Computed values

* low-density amorphous InGaZnO₄ (5.24 g/cm³), In atom (bonded to 4 O; to 5 O without the defect; 2.54 Å from the defect) at an O vacancy (charge +2; the missing O was bonded to 1 In, 1 Ga and 1 Zn; nearest metals In at 2.5 Å, Zn at 2.7 Å, Ga at 2.8 Å, Zn at 3.0 Å and In at 3.1 Å): r2SCAN meta-GGA (remark: not checked against measurements; a learned potential made the glass; without the cell's charged background, about 0.2 eV higher per unit of positive charge; with the core hole its sign may differ) initial-state contribution to the In 1s binding energy shift from the average over In atoms in the defect-free film 0.99 eV, initial-state In 1s core-level binding energy shift relative to the same atom in the defect-free structure 0.41 eV